Computed values

When Pd7In (I4/mmm) is calculated with SG4 (remark: doubtful: it includes the strain energy of another functional's geometry), the heat of formation is -0.23 eV/atom.

We ran r²SCAN on BaAlAs2O8 (P-3m1) and found that its heat of formation is -2.01 eV/atom.

When WPO4F (C2/c) is calculated with WC (remark: doubtful: it includes the strain energy of another functional's geometry), the heat of formation is -2.01 eV/atom.

We ran SCAN on V2WSi3Ge3 (C2) (remark: doubtful: it includes the strain energy of another functional's geometry) and found that its heat of formation is -0.20 eV/atom.

We ran PBEsol+D3 on BeCdPb2As4 (I-42m) (remark: doubtful: it includes the strain energy of another functional's geometry) and found that its heat of formation is 0.03 eV/atom.

When In4AlP4Sb (Imm2) is calculated with GGA-PBEsol, the heat of formation is -0.21 eV/atom.

We ran rev-vdW-DF2 on a 2D form of GaAlSe3 (C2/m) (layer count 1) and found that its heat of formation is -0.58 eV/atom.

When MgIn4Ga4 (I4/mmm) is calculated with GGA-PBEsol, the heat of formation is 0.01 eV/atom.